Calculated properties

With r2SCAN ΔSCF on r2SCAN+rVV10 geometries, we obtain for a C atom (in C4H11HfO3; bonded to 2 H, O and C; one of 2 alike) of the adsorbed product of the step O-Hf(OEt)3* + H2O → O-Hf(OH)(OEt)2* + EtOH (earlier: Hf(OEt)4 monomer binds at O-H and loses OEt as EtOH) on α-cristobalite SiO2 (101) with silanol number α_OH = 4.9 nm⁻² (single silanols) (surface coverage 0.61 nm⁻²) (remark: its lab check passed, but had no case like this; the product may have lower forms) a core-level C 1s binding energy (from the vacuum level of the adsorbate-free surface, calibrated to one measured line) of 291.77 eV.

Calculations on an In atom (neighbours O at 2.07, 2.10, 2.11, 2.23 and 2.36 Å; nearest metal In at 3.10 Å; 1.95 Å from the defect) at an O vacancy (charge +2; the missing O was bonded to 2 In and 1 Zn; nearest metals In at 1.9 Å, Zn at 2.0 Å, In at 2.2 Å, In at 3.0 Å and In at 3.2 Å) in amorphous indium zinc oxide with an atomic In:Zn ratio of 5:1 with r2SCAN ΔSCF (remark: not checked against measurements; a learned potential made the glass; the structure isn't a minimum in HSE06; without the cell's charged background, about 0.2 eV higher per unit of positive charge) yield a core-level In 3d binding-energy shift (relative to its element's mean in the defect-free film) of 0.23 eV.

Calculations on the first transition state (TS1) for breaking the Si-N bond of the Si3N4 model cluster Si(NH2)2(OH)-NHSiH3 with H2PO4⁻(aq) (3 further explicit waters, etchant at 1 mol/L, associative path; at this point: Si-O forms and H transfer) with B3LYP-D4/C-PCM yield a Si-N distance (bond to the leaving group) of 1.715 Å, a magnitude of the imaginary frequency of 50 cm-1, a Si-O distance (forming bond) of 2.687 Å and an angle between the forming bond and the bond to the leaving group of 79 degrees.

Calculations on a single N-for-O substitution in an amorphous oxide with cation composition In:Ga:Zn = 3:1:2 (site mean) with HSE06 (relaxed in HSE06) (remark: a learned potential made the glass; not checked against measurements, and a related check on crystals missed; the sites that gave a value needn't be typical) yield a reaction energy of filling the O vacancy (negative if favourable) (from ½N2, charge 0 when empty and -1 when filled, Fermi level at the conduction band minimum) of 1.01 eV and a reaction energy of filling the O vacancy (negative if favourable) (from ½N2, charge +2 when empty and -1 when filled, Fermi level at the conduction band minimum) of 0.98 eV.

With LDA, we obtain for rock salt-type Al0.67Sc0.33N:In (8.33% of cations) (σ = 0, single SQS configuration, Al28Sc16In4N48) (remark: the same calculation in r2SCAN+rVV10 missed its lab check) an energy relative to the wurtzite phase of 61.9 meV per formula unit.

With r2SCAN+rVV10, we obtain for (001)-oriented polar orthorhombic Hf0.5Zr0.5O2 (space group Pca2_1) between short-circuited (110)-oriented tungsten electrodes (8 cation planes thick, ordered alloy, bcc W strained to fit the film, abrupt single-domain model, polarization counted from cubic fluorite, with 1/2 O removed and 1/2 F added for each outermost cation at its top interface, at the top electrode) (remark: this method missed its lab check; includes any change in the interface's bonding) a change in the electron barrier on polarization switching (pointing away from the electrode minus toward it) of -0.37 eV, a change in the electron barrier on polarization switching (pointing away from the electrode minus toward it, scaled to a thick film) of -0.34 eV and an effective screening length of -0.027 Å.

Calculations on the gas-phase dissociative electron attachment e⁻ + InH2(NMe2) → InH2 + NMe2⁻ with PBE0-D3(BJ)//ωB97X-D3(BJ) (remark: not checked against measurements) yield a thermochemical threshold energy at 0 K of 2.16 eV.

Calculations on an interstitial oxygen atom in zinc-blende gallium arsenide (uncharged defects, concentration 1×10^20 cm^-3) with r2SCAN + T-matrix and Boltzmann transport (remark: this method missed its lab check; rough, as an atom is too loosely held to be harmonic; its structure depends on the supercell's size) yield a mean phonon-defect scattering rate from the force-constant change alone (0.5 THz) of 0.037 ns⁻¹, a mean phonon-defect scattering rate from the force-constant change alone (1 THz) of 85 ns⁻¹, a mean phonon-defect scattering rate from the force-constant change alone (1.5 THz) of 5.3 ns⁻¹, a mean phonon-defect scattering rate from the force-constant change alone (2 THz) of 36 ns⁻¹, a mean phonon-defect scattering rate from the force-constant change alone (3 THz) of 28 ns⁻¹ and a mean phonon-defect scattering rate from the force-constant change alone (4 THz) of 4.0 ns⁻¹.

Calculations on the cyclopentadienyl detachment step on Al–Ir-terminated IrAl(110) (Al(CH3CH(CH2)CH3)2(Cp)* → Al(CH3CH(CH2)CH3)2* + (Cp)*) with optB88-vdW//rev-vdW-DF2 (remark: this method puts whole depositions too far uphill) yield a reaction energy (each species adsorbed separately) of -0.19 eV.

With r2SCAN+rVV10, we obtain for AlN (wurtzite), Ca content 12.5% and Ti content 12.5% of cation sites (σ = 0, single SQS configuration, Al36Ca6Ti6N48) a volume per cation site of 22.67 Å³, a c/a ratio of 1.568 and a mean internal parameter u of 0.3874.

Calculations on crystalline silicon (Fd-3m) with 7.7×10²⁰ cm⁻³ of aluminum impurities occupying 1.56% of the lattice sites (periodic neutral impurities, r2SCAN lattice of the undoped host, spin-orbit coupling neglected) with LAK on r2SCAN geometries (remark: not checked against measurements) yield a band velocity relative to the undoped band's (corrected for the array's band folding, at the Fermi surface) of 0.97, a spectral weight kept by the unfolded band (at the Fermi surface) of 85 %, a share of the band on Al (at the Fermi surface) of 4.7 % and a share of the band on the replaced atom before doping (at the Fermi surface) of 1.6 %.

With r2SCAN+rVV10//rev-vdW-DF2, we obtain for the dissociation of SiI2N(C(CH3)(NCH(CH3)2))(CH(CH3)2)* into iPr-amd* and SiI2* on Si-terminated CoSi2(111) (iPr-amd: N,N'-diisopropylacetamidinate) (remark: not checked against measurements) a reaction energy (each species adsorbed separately) of -0.42 eV.

With scalar-relativistic MP2, we obtain for the Ne + Ge system (two neutral atoms in free space) (lowest electronic state obtained, classical binary collision, repulsive part of the potential only, energy in the centre-of-mass frame) (remark: not checked against measurements; less sure, as one determinant describes the pair poorly) a momentum-transfer cross section (at 300 eV) of 1.63 Å², a momentum-transfer cross section (at 1000 eV) of 0.768 Å² and a momentum-transfer cross section (at 3000 eV) of 0.348 Å².

With HSE06-D3(BJ)//r2SCAN+rVV10, we obtain for the etch step Br2(g) → Br (held as an anion, near the surface but with no covalent bond to it) + Br (on 3 Mo) (Br2 breaking its Br-Br bond) on monolayer MoS2, with one top S in 16 missing (supercell cross-section 1.40 nm²) (remark: its k-points omit Γ, so the gap may be too wide) a calculated gap of the thin slab with its surface states (before the step) of 1.68 eV, a highest occupied level of the slab (before the step, relative to vacuum) of -6.28 eV, a lowest unoccupied level of the slab (before the step, relative to vacuum) of -4.60 eV and a calculated gap of the thin slab with its surface states (with the products adsorbed) of 1.56 eV.

With B2GP-PLYP-D3(BJ)//ωB97X-D3(BJ), we obtain for the gas-phase dissociative ionization e⁻ + ZnEt2(NHMe2) → ZnEt2 + HNMe2⁺ + 2 e⁻ (remark: not checked against measurements) a thermochemical threshold energy at 0 K of 8.62 eV.

Calculations on C on O's site next to Hf on Al's site in α-Al2O3 (R-3c) (charge -1, C1 symmetry, atom: the defect's C, with 3 Al and 1 Hf as neighbours) with r2SCAN yield an on-site force constant (stiffest axis, with all other atoms held) of 44.1 eV/Å², an on-site force constant (middle axis, with all other atoms held) of 31.7 eV/Å² and an on-site force constant (softest axis, with all other atoms held) of 16.4 eV/Å².